Calculated properties

the reaction CH3C(O)CHCCHCH* + O* → CH3C(O)CHCCHC* + OH* on Ir(111) | RPBE//rev-vdW-DF2 | activation barrier from the separately adsorbed reactants: 1.33 eV
H2_ads + Br_ads -> HBr_ads + H_ads on Al3Ta(110) (Al-terminated) | optB88-vdW//rev-vdW-DF2 (remark: the same calculation in rev-vdW-DF2 missed its lab check) | activation barrier from the separately adsorbed reactants: 1.63 eV
step in which adsorbed AlCl2 and adsorbed NiCl2 react to give adsorbed AlCl3 and adsorbed NiCl on Al/Ni-terminated NiAl(110) | rev-vdW-DF2 (remark: this method missed its lab check; the saddle is only one stage's, and another may be higher; DFT didn't follow the whole path) | activation barrier from the separately adsorbed reactants: 0.31 eV
step from cyclo[C(C(CH)(CH3))CHCHC(CH3)CHCH]* and O* (initial state) to cyclo[C(C(CH)(CH3))CHCHC(CH2)CHCH]* and OH* (final state) on the Ru(10-11) facet | r2SCAN+rVV10//rev-vdW-DF2 (remark: the same calculation in rev-vdW-DF2 missed its lab check) | activation barrier from the separately adsorbed reactants: 1.09 eV
CH2NC* + O* → CHNC* + OH* on Ni(111) | rev-vdW-DF2 (remark: this method missed its lab check) | activation barrier from the separately adsorbed reactants: 1.49 eV
reaction of adsorbed MoO(NH2)(OH) with adsorbed H to produce adsorbed MoO(NH2) and H2O on the Mo/N-terminated (001) surface of β-Mo2N | RPBE//rev-vdW-DF2 (remark: the saddle is only one stage's, and another may be higher; a much lower path may exist; DFT didn't follow the whole path) | activation barrier from the separately adsorbed reactants: 1.54 eV
Al(C2H5)3Cl + TiCl3 → Al(C2H5)2Cl + Ti(C2H5)Cl3 reaction with all species adsorbed on Al-terminated Al3Ti(110) | optB88-vdW//rev-vdW-DF2 (remark: the same calculation in rev-vdW-DF2 missed its lab check) | activation barrier from the separately adsorbed reactants: 0.32 eV
CHC* + O* → C2* + OH* on Mo(110) | rev-vdW-DF2 (remark: this method missed its lab check) | activation barrier from the separately adsorbed reactants: 1.70 eV
the reaction NH3* + Cl* → NH2* + HCl* on Si-terminated IrSi(011) (axes b < a < c) | optB88-vdW//rev-vdW-DF2 (remark: the same calculation in rev-vdW-DF2 missed its lab check) | activation barrier from the separately adsorbed reactants: 1.34 eV
the reaction Pt(acac)2* + H* → Pt(acac)* + Hacac* on Si-terminated PtSi(011) (axes b < a < c), Hacac: acetylacetone (enol), acac: acetylacetonate | RPBE//rev-vdW-DF2 (remark: a much lower path may exist; DFT didn't follow the whole path) | activation barrier from the separately adsorbed reactants: 1.97 eV
Rh(111) surface reaction between an adsorbed hfac ligand and NH3* that produces H(hfac)* and NH2*, Hhfac: hexafluoroacetylacetone (enol), hfac: hexafluoroacetylacetonate | r2SCAN+rVV10//rev-vdW-DF2 (remark: the same calculation in rev-vdW-DF2 missed its lab check; a lower minimum lies just before the saddle; the slab's lower magnetic state isn't used) | activation barrier from the separately adsorbed reactants: 0.87 eV
reaction RhCp(CO)2* + H* → Rh(CO)2* + CpH* on Al/Rh-terminated RhAl(110) | rev-vdW-DF2 (remark: this method missed its lab check; the saddle has no imaginary mode on a rigid slab; the saddle is only one stage's, and another may be higher; the barrier may be too low, as DFT didn't follow the whole path; DFT didn't follow the whole path) | activation barrier from the separately adsorbed reactants: 1.06 eV
the reaction TiF* + H* → Ti* + HF* on Si-terminated C54-TiSi2(111) | optB88-vdW//rev-vdW-DF2 (remark: the same calculation in rev-vdW-DF2 missed its lab check; the saddle is only one stage's, and another may be higher; DFT didn't follow the whole path; the saddle is mainly another motion than the bond's breaking) | activation barrier from the separately adsorbed reactants: 2.27 eV
CH3CCH* + O* → CH2CCH* + OH* on W(110) | RPBE//rev-vdW-DF2 | activation barrier from the separately adsorbed reactants: 1.84 eV
amidine formation on Cu(111) via Me-amd(ad) + H2O2(ad) → HMe-amd(ad) + OOH(ad), HMe-amd: N,N'-dimethylacetamidine, Me-amd: N,N'-dimethylacetamidinate | RPBE//rev-vdW-DF2 (remark: a lower minimum lies just before the saddle) | activation barrier from the separately adsorbed reactants: 0.34 eV
the reaction NH2* + O* → NH* + OH* on Ru/Si-terminated CsCl-type RuSi(110) | RPBE//rev-vdW-DF2 (remark: a lower minimum lies just before the saddle) | activation barrier from the separately adsorbed reactants: 0.74 eV